Q: What does ωB97M-V//ωB97X-D3(BJ) give for the reaction IrCl(CO)⁺(g) → IrCl⁺(g) + CO(g) (remark: not checked against measurements)?
A: The dissociation energy at 0 K is 2.19 eV.

Q: What does r²SCAN+rVV10 on rescaled r²SCAN geometries give for hydrogen interstitial migration in RhSi [Pnma, no. 62] (remark: not checked against measurements)?
A: The migration barrier for diffusion along [010] (without zero-point energy) is 0.43 eV and the migration barrier for diffusion along [010] (with zero-point energy from r2SCAN) is 0.46 eV.